Compound, Space group, Theory, Result
NaK4Cl5, "R-3m, #166", r2SCAN+rVV10 shifted to the HSE06 gap, refractive index at long wavelengths 1.56; electronic permittivity 2.42; refractive index at 589 nm 1.57; birefringence at long wavelengths 0.001; birefringence at 589 nm 0.002; Abbe number 51
MgMnRuGa, F-43m, r2SCAN, mean Bader charge (Mg) 1.57 e; mean Bader charge (Mn) 0.18 e; mean Bader charge (Ru) -1.57 e; mean Bader charge (Ga) -0.18 e
Au3Sr2P, "Fmmm, #69", r2SCAN, states at the Fermi level per eV per atom of its element (Sr 4d) 0.42; states at the Fermi level per eV per atom of its element (Au 5d) 0.075; states at the Fermi level per eV per atom of its element (P 3p) 0.37
Rh5Nb, "Cmmm, #65", r2SCAN, elastic constant (C11) 411 GPa; elastic constant (C12) 206 GPa; elastic constant (C13) 200 GPa; elastic constant (C22) 412 GPa; elastic constant (C23) 190 GPa; elastic constant (C33) 413 GPa
WTi, "Pmmn, #59", r2SCAN, bulk modulus 188 GPa
AlCuSc, "P-62m, #189", r2SCAN, reflectance (450 nm) 58 %; reflectance (550 nm) 54 %; reflectance (633 nm) 54 %; reflectance (650 nm) 55 %
U2RbO6, "Imma, #74", r2SCAN+U shifted to the HSE06 gap, onset of direct absorption at 1 per μm 2.88 eV; theoretical onset above band gap 0.01 eV; onset of direct absorption at 10 per μm 4.51 eV; direct absorption at 589 nm 0.00 per μm; efficiency of an ideal solar cell 0.5 μm thick by direct absorption 1.8 %
Zn2Mg5Sr, "Immm, #71", r2SCAN, energy of formation -0.1 eV per atom